DFT results

compound & symmetry & functional & result \\
\hline
Na3Ir(NO2)6 & R-3m & r²SCAN & dE_g/dP -21.3 meV/GPa; computed band gap volume deformation potential 0.81 eV; computed rate of change of the minimum vertical gap with the natural logarithm of volume 0.79 eV; bulk modulus 38.1 GPa \\
fcc YH3 & - & r²SCAN & absorptance averaged over the solar spectrum in the opaque limit 63 %; light transmittance τv of a 10 nm layer 34 %; mean imaginary part of the interband dielectric function from 800 to 2500 nm 7.9 \\
MgH2Se2O8 & P21/c & r²SCAN & 11 component of the elastic stiffness tensor in Voigt notation 65.6 GPa; 12 component of the elastic stiffness tensor in Voigt notation 32.1 GPa; 13 component of the elastic stiffness tensor in Voigt notation 11.3 GPa; 22 component of the elastic stiffness tensor in Voigt notation 105 GPa; 23 component of the elastic stiffness tensor in Voigt notation 24.5 GPa; 33 component of the elastic stiffness tensor in Voigt notation 39.3 GPa \\
Sr2HoPaBi4 & P2/m & r²SCAN+rVV10 & nearest-neighbour Pa–Bi distance 3.10 Å; nearest-neighbour Ho–Bi distance 3.15 Å; nearest-neighbour Sr–Bi distance 3.36 Å \\